With PET-OMat-S (machine-learned potential), we obtain for HfTiMnAu (P4mm) a volume of 16 Å³/atom.
With rev-vdW-DF2, we obtain for Ag2InGaTe4 (I-4) (under 8 GPa) a volume of 29 Å³/atom.